At the PBEsol level, a (100)-oriented TiPtSi2 surface in #31 (6.0 Å film) shows a work function φ of 4.62 eV.

According to HSE06, the (001) surface of CsRb4Br5 in Immm (12.2 Å film) has a calculated band gap E_g of 4.80 eV.

According to HSE06, a neutral zinc-on-aluminum antisite (Zn_Al) in Ag3Zn3Al in #176 (28-atom cell) (remark: doubtful) has a density of states within about 0.4 eV of the Fermi energy of 0.196 states/eV per atom.

According to r²SCAN, a neutral missing strontium atom (v_Sr) in Sr2CaPt6PdB2 in #2 (36-atom cell) has a density of states within about 0.4 eV of the Fermi energy of 0.279 states/eV per atom.

Experiment gives Ag2CdGeS4 (orthorhombic, Pna2_1, Pna21) a band gap of 2.32 eV. At the PBEsol level, Ag2CdGeS4 in #82 shows a calculated band gap E_g of 0.71 eV.

At the r²SCAN level, a (110)-oriented In8Sn3 surface in #12 (4.3 Å film) shows an average distance from each atom to its closest neighbor of 3.034 Å, a geometric slab thickness excluding atomic radii of 3.545 Å and a minimum atomic pair distance r_min of 2.985 Å.

At the PET-OMat-S+D3(BJ) (machine-learned potential) level, Hf2SnS6 in #162 shows a formation energy from the elements of -1.26 eV per atom.

According to HSE06, Sb substituting for Te in a sheet of ZrTeHI (1 in 9) (remark: doubtful) has an E_vac − E_VBM of 4.33 eV.

According to LDA, a nanosheet of Hf2PtSe3Te3 has an E_vac − E_VBM of 5.08 eV.

According to HSE06, tantalum on the antimony site (Ta_Sb) (6-fold site) in Sb4Te3 in #166 (1 in 16) (remark: doubtful: the moment doesn't fit the electron count, so bands are partly filled on this k-mesh) has a net μ_spin per cell of 2.251 Bohr magnetons and a max. atomic spin moment m_s of 1.366 Bohr magnetons.

At the r²SCAN level, a neutral silicon-on-tin antisite (Si_Sn) (next to 2 C) in Sn2Si5C6Ge in #1 (28-atom cell, from the pure elements) shows a defect formation enthalpy ΔH_f of -1.69 eV.

At the PBEsol level, tungsten on the gallium site (W_Ga) in zinc-blende gallium arsenide in #216 (1 in 16) shows a net μ_spin per cell of 1.072 Bohr magnetons and a max. atomic spin moment m_s of 0.625 Bohr magnetons.